TaNb2BiO10 in Amm2 by DFT-HSE06 => calculated largest E<sub>g</sub> near the Fermi energy 2.642 eV, calculated HOMO-LUMO energy gap ΔE<sub>HL</sub> 2.642 eV
Ga4PAs3 in R3m, (11-20) surface, 4.0 Å film by DFT-PBEsol => EA 3.54 eV